Compound, Space group, System, Method, Remark, Result
monoclinic HfO2, P21/c, "Ba on Hf's site next to F on O's site, on the O site with 3 Hf neighbours at a mean 2.08 Å, net spin 1 μB at charge -2 and 0 μB at charge -3", DD-r2SCAN, it has rearranged away from the named sites; one charge is never the lowest (negative U), triple acceptor level (-2/-3) above E_v 6.09 eV; triple acceptor level (-2/-3) below E_c 0.49 eV
gas-phase ligand exchange between Nb(CH3)3Cl2 and Zn(C2H5)2 to form Nb(C2H5)(CH3)3Cl and Zn(C2H5)Cl, -, -, CCSD(T)//ωB97X-D3(BJ), not checked against measurements, enthalpy of reaction at 298 K 14.5 kJ/mol
clean ZrN(100) surface, -, "ordered monolayer of the thiol C10H5F17S (R-SH → RS* + ½ H2, R = 1H,1H,2H,2H-perfluorodecyl), 2.73 molecules/nm², 2 per cell", BEEF-vdW on rev-vdW-DF2 geometries, not checked against measurements, "ΔE_rxn per molecule (vs uncoated surface + gas, negative if favourable) -2.53 eV; work function of the bare surface 2.71 eV"
abstraction Si(OCH3)4(g) + O(g) → Si(OCH2)(OCH3)3(g) + OH(g), -, -, transition-state theory with Eckart tunneling on ωB97M-V//ωB97X-D3(BJ), -, log10 of the bimolecular rate constant in cm³/(molecule·s) at 100 °C (high-pressure limit) -12.7; log10 of the bimolecular rate constant in cm³/(molecule·s) at 200 °C (high-pressure limit) -12.5; log10 of the bimolecular rate constant in cm³/(molecule·s) at 300 °C (high-pressure limit) -12.3; log10 of the bimolecular rate constant in cm³/(molecule·s) at 400 °C (high-pressure limit) -12.2
NF3 + bare rutile SnO2(110) system, -, "intact molecule, surface coverage 0.78 nm^-2", HSE06-D3//r2SCAN+rVV10, "not checked against measurements; depends on the slab's thickness; at best metastable, as a reacted form is lower in r2SCAN+rVV10", adsorption energy E_ads (negative = exothermic) -0.45 eV
LaCl3 (10-10) surface, -, "reaction La* + 3 Cl* + 3 Hdmae(g) → La vacancy + La(dmae)3(g) + 3 HCl(g) (dmae = 2-dimethylaminoethoxide) at a top La atom (originally bonded to 8 Cl), 1.96 nm² slab cell", r2SCAN+rVV10, this method missed its lab check on which materials etch, ΔE_rxn per atom removed (overall reaction) 5.35 eV
isolated Cs atom on a suspended pristine 1T-PtS2 monolayer, -, where the adatom comes to rest, r2SCAN+rVV10, the spin state depends on the k-mesh, local magnetic moment on the Cs atom from Hirshfeld partitioning 0.03 μ_B; total spin magnetic moment 1 μ_B
the gas-phase ligand exchange TiH2Cl2 + SiH4 → TiH3Cl + SiH3Cl, -, -, collision-limit rate theory on PBE0-D3(BJ)//ωB97X-D3(BJ), "not checked against measurements; no saddle was found, and the real rate may be far lower; the pair may lose H2 instead; one step's saddle wasn't found in DFT", log10 of an upper bound on the high-pressure-limit rate coefficient in cm³ molecule⁻¹ s⁻¹ at 100 °C -26.2; log10 of an upper bound on the high-pressure-limit rate coefficient in cm³ molecule⁻¹ s⁻¹ at 200 °C -22.5; log10 of an upper bound on the high-pressure-limit rate coefficient in cm³ molecule⁻¹ s⁻¹ at 300 °C -20.1; log10 of an upper bound on the high-pressure-limit rate coefficient in cm³ molecule⁻¹ s⁻¹ at 400 °C -18.3
HfZrO4, Pc, "N-for-O substitution, before capture: O site, 2 Hf + 2 Zr at d̄ = 2.19 Å, after capturing an electron: O site, 2 Hf + 2 Zr at d̄ = 2.19 Å, M = 0 μB (q = +5), 1 μB (q = +4), metastable at q = +4", DD-r2SCAN, it has rearranged away from the named sites; one charge is never the lowest (negative U); an unsure charge correction; a lower structure may be missing; the host also self-traps holes; such values missed their lab check, "vertical transition energy for radiative hole capture, initial charge state +4 2.82 eV; vertical photoionisation energy for hole release from charge state +5 5.51 eV"
an O vacancy with added NH near the interface of amorphous Al2O3 on monolayer MoS2, -, 1.5 Å into the amorphous Al2O3 from interface 1, r2SCAN+rVV10, one site in one model; shallow levels aren't counted, energetically favored charge state across the whole bandgap of monolayer (ML) MoS2 0.00 e
Zn_Si defect near the interface between amorphous SiO2 and the amorphous InGaZnO4 beneath it, -, "at a depth of 1.0 Å in amorphous SiO2 from interface 1, 4-fold coordinated by O", HSE06, one site in one model; this method missed its lab check, "isotropic hyperfine coupling constant A_iso of the 17O nucleus with the most spin density, charge state +1 -53.4 MHz"
"transfer of one chlorine atom from SiH3Cl* to the surface, leaving SiH3*, on CoSi(100) (Co/Si-terminated, 3.4 preadsorbed CO/nm²)", -, slab cell with a surface area of 1.17 nm², optB88-vdW//rev-vdW-DF2, "the same calculation in rev-vdW-DF2 missed its lab check on clean surfaces' barriers; it may split as it lands; the barrier may be too high, as the path starts above the reactants' lowest state", "E_TS − E_IS, with the adsorbed reactant as initial state 0.54 eV"
sphalerite-type CdTe, -, "Hg-for-Cd substitution, q = 0", r2SCAN, "such values missed their lab check, which had only other elements", "Te 3d ΔBE (initial state, defective minus perfect crystal, 4-atom average at 2.8 Å from the defect center) 0.08 eV; Cd 3d ΔBE (initial state, defective minus perfect crystal, 11-atom average at 4.6 Å from the defect center) 0.00 eV; ΔE_B(Te 3d) w.r.t. perfect bulk (initial-state approx., 1 atom, 5.4 Å from defect center) 0.00 eV"
gas-phase dissociative ionization e⁻ + Mg(SiMe3)2 → Mg(SiMe3)⁺ + SiMe3 + 2 e⁻, -, -, B2GP-PLYP-D3(BJ)//ωB97X-D3(BJ), not checked against measurements, thermochemical threshold at 0 K 7.96 eV
clean Si(100)-p(2×2) with buckled dimers, -, "one impact of a neutral 25 eV Xe atom, normal incidence, impact parameter 1.79 Å to a topmost Si and 0.84 Å to a second Si 1.4 Å below the top, T = 0 K, at maximum force on the projectile", r2SCAN+rVV10 on r2SCAN geometries, "not checked against measurements; one trajectory, not a mean", "E_pot − E_pot(slab at rest, projectile at ∞) 6.14 eV"
w-AlN, -, "Ir-for-Al substitution, total spin moment of 1 μB in the +1 charge state and 2 μB in the 0 charge state", r2SCAN, "such barriers missed their lab check, and real ones can be far lower", "electron capture barrier from Marcus theory (initial charge state +1) 2.16 eV; E_b (Marcus), hole capture, q = 0 0.52 eV"
a-SiO2 at a surface coverage of 4.1 OH/nm², -, "reaction O-H* + O-Sn(iPr)(NMe2)2* → (O)2Sn(iPr)(NMe2)* + HNMe2 (later ligand exchange; following O-H* + Sn(iPr)(NMe2)3 → O-Sn(iPr)(NMe2)2* + HNMe2; the grafted Sn is bonded to one O of the surface), A_cell = 1.45 nm²", HSE06-D3(BJ)//r2SCAN+rVV10 with a ωB97M-V cluster correction, r2SCAN+rVV10 missed its lab check on barriers; may be largely strain; one patch of a glass that a learned potential made, activation energy E_a 0.19 eV; E(TS) − E(adsorbed products) 0.47 eV; maximum rise in energy from any state to a later one on the full reaction and desorption profile 0.73 eV
the reaction CH3CH2I* → CH2CH2I* + H* on Mo(110) precovered with 10.7 O per nm², -, 1.12 nm² cell, optB88-vdW//rev-vdW-DF2, "the same calculation in rev-vdW-DF2 missed its lab check on clean surfaces' barriers; the layer rearranges into a higher form than its reference, and a lower one may exist; the layer rearranges into a lower form than its reference; the layer has a lower arrangement that the search missed; the barrier may be too high, as the path starts above the reactants' lowest state; further bonds break past the saddle", reverse reaction barrier with respect to separately adsorbed products 0.82 eV
non-crystalline TiO2, -, "reaction Ti-O + CH3OH → Ti-OCH3 + H-O of one molecule with one Ti-O bond, in the pre-reaction complex at one representative 1.95 Å Ti–O bond, attacked Ti coordinated by 6 O, leaving O by 3 Ti at 107° and 135° to that bond", r2SCAN+rVV10, a learned potential made the glass; other bonds change too, atoms-in-molecules (AIM) charge on the Ti undergoing attack 2.31 e; Bader charge on the leaving O atom -1.21 e; net Bader charge on the reacting molecule's O -1.26 e; Bader charge on the transferred H atom 0.66 e
"(Al, V):HfO2, antipolar orthorhombic Pbca, Al/(all cations) = 6.25%, V/(all cations) = 6.25%", -, "stress-free, Hf28Al2V2O64 SQS supercell, one configuration", r2SCAN+rVV10, not checked against measurements, "shortest pseudocubic lattice parameter 4.942 Å; middle pseudocubic lattice parameter 5.019 Å; max(a_pc, b_pc, c_pc) 5.174 Å"
aqueous cleavage of the Si-O bond of Si(CH=CH2)(CH3)2-OSiH3 (a cluster model of a silylated oxide or low-k film) by water (helped by H3PO4), -, "3 additional explicit water molecules, 1 M etchant, associative mechanism", ωB97M-V/SMD//B3LYP-D4, this method missed its lab check; the change with temperature is unreliable, largest free energy barrier at 80 °C measured from the reactants or any preceding minimum 113.4 kJ/mol; base-10 logarithm of the per-bond Eyring rate in s⁻¹ at 80 °C and an etchant concentration of 1 mol L⁻¹ -3.9; largest free energy barrier at 160 °C measured from the reactants or any preceding minimum 129.5 kJ/mol; base-10 logarithm of the per-bond Eyring rate in s⁻¹ at 160 °C and an etchant concentration of 1 mol L⁻¹ -2.7
the reaction Ir(CH2CHCHCH2)(Cp)* → Ir(CH2CHCCH2)(Cp)* + H* on Ir(211) precovered with 7.7 CO per nm², -, 1.82 nm² cell, harmonic transition-state theory on optB88-vdW//rev-vdW-DF2, "the same calculation in rev-vdW-DF2 missed its lab check on clean surfaces' barriers; may be too fast, as any rise to the separated fragments isn't counted", "log10(k_1/s⁻¹), forward step, T = 200 °C 4.4; log10(k_1/s⁻¹), forward step, T = 300 °C 6.0; log10(k_1/s⁻¹), forward step, T = 400 °C 7.1; log₁₀ of the reaction probability per gas-surface collision at 300 °C, without blocking by the layer 0.0"
polar orthorhombic ZrO2 (space group Pca2_1) with 6.25% of the cations replaced by Mg and 12.5% by Nb, -, "zero stress, single Zr26Nb4Mg2O64 SQS cell, homogeneous polarization switching with polar and spacer layers interchanged", PBEsol, not checked against measurements, "energy difference between the reversed and initial states at fixed dopant positions 1.1 meV per formula unit; ferroelectric polarization P_s along c, half of the total reversal 2P_s 53.4 μC/cm²"
gas-phase ligand exchange between TiH3Cl and AlH3 to form TiH4 and AlH2Cl, -, -, collision-limit rate theory on PBE0-D3(BJ)//ωB97X-D3(BJ), "not checked against measurements; no saddle was found, and the real rate may be far lower; the pair may be trapped as a complex", log10 of an upper bound on the high-pressure-limit rate coefficient in cm³ molecule⁻¹ s⁻¹ at 100 °C -16.9; log10 of an upper bound on the high-pressure-limit rate coefficient in cm³ molecule⁻¹ s⁻¹ at 200 °C -15.3; log10 of an upper bound on the high-pressure-limit rate coefficient in cm³ molecule⁻¹ s⁻¹ at 300 °C -14.2; log10 of an upper bound on the high-pressure-limit rate coefficient in cm³ molecule⁻¹ s⁻¹ at 400 °C -13.5
one Br atom on free-standing graphene with a four-atom hole (one C and its three neighbours), -, -, transition-state theory on r2SCAN+rVV10, "not checked against measurements; bonds of the sheet break open; rough, by a factor of ten or more; no tunnelling", "log10 of the hopping rate in 1/s over the barrier through the sheet, from the landing position at 25 °C -3.4; log10 k₀ (s⁻¹) for barrier crossing through the sheet from the landing site at 25 °C 11.4; log10 of the hopping rate in 1/s over the barrier through the sheet, from the landing position at 400 °C 4.9; log10 k₀ (s⁻¹) for barrier crossing through the sheet from the landing site at 400 °C 11.5"
Ge-I, -, "lattice vacancy next to substitutional P, at the measured lattice, charge -2, spin 1/2, about Cs symmetry, nucleus: Ge with 4 Ge at 2.45 to 2.46 Å, 4.29 Å from the atom with the most spin, mean of 2 alike", r2SCAN on HSE06 geometries, probably depends on the cell's size; sensitive to the k-mesh; the isotropic part lacks core polarization, ⁷³Ge Fermi contact hyperfine interaction -5.20 MHz; ⁷³Ge dipolar hyperfine constant T (A∥ = a_iso + 2T) -1.25 MHz
BH3 adsorbed on Ru(0001) already carrying 11.8 O adatoms per square nanometre, -, slab cell with a surface area of 1.02 nm², rev-vdW-DF2, -, Bader charge on the adsorbate (net) -0.09 e; ΔWF on adsorption -0.19 eV; largest harmonic frequency of the adsorbed species 2536 cm-1
perovskite-type SrZrO3/BaZrO3 superlattice with (001) interfaces, -, "1:1 cation layers per repeat, no external stress", LDA, not checked against measurements, "total energy minus the combined energy of 0.5 SrZrO3 and 0.5 BaZrO3, each in the perovskite structure 52.3 meV per formula unit"
"thermal ALD of NiSi on Ni/Si-terminated NiSi(111) from Ni(dmap)2, then SiH3Cl", -, "doses: 10 Pa for 2 s then 100 Pa for 10 s, with 5 s purges, dmap: 1-dimethylamino-2-propoxide", a mean-field microkinetic model on rev-vdW-DF2 (worse than guessing on published processes), "this model missed its lab check; the precursor already loosens a ligand as it lands; the model has no sink for the precursor's carbon, so any that stays limits growth; saturation is unsure, as dense layers rebuild the surface; no growth of NiSi, with solid SiO2 favoured; that may be false, as this functional puts deposition too far uphill", net areal density of Ni atoms added per cycle at 400 °C 0.00 atoms/nm²; net areal density of Si atoms added per cycle at 400 °C 0.00 atoms/nm²
"SiHCl3* → SiCl3* + H* step on Si-terminated CoSi2(111) at a 1,4-diisopropyl-1,4-diazabutadiene (iPr-dad) precoverage of 0.7 nm⁻²", -, "1.49 nm² cell, iPr-dad: 1,4-diisopropyl-1,4-diazabutadiene", rev-vdW-DF2, this method missed its lab check on clean surfaces' barriers; DFT didn't follow the whole path, "E_TS − E_IS, with the adsorbed reactant as initial state 0.50 eV; energy of the activated complex relative to the reactant in the gas phase -0.01 eV"
clean (100) surface of copper, -, "Sn atom (in C6H18N3Sn; bonded to 3 N, and to 2 Cu of the surface) of reacted Sn(NMe2)4 (split into C6H18N3Sn (on Cu) and C2H6N (on Cu)), surface coverage 0.99 nm⁻²", RPBE ΔSCF on r2SCAN+rVV10 geometries, not checked against measurements; other products may be lower, "core-level Sn 3d5/2 binding-energy shift (relative to Sn bonded to 4 N in gaseous Sn(NMe2)4, after adding the adsorbate-free surface's work function) -1.56 eV"
interstitial O in amorphous In-Ga-Zn oxide (In:Ga:Zn = 1:2:1), -, -, HISS, a learned potential made the glass; not checked against measurements; it may sooner change its charge at some sites; a lower hop is often missed, "standard deviation over sites of the lowest single-hop barrier (charge -2, the spare oxide ion moves on) 0.38 eV"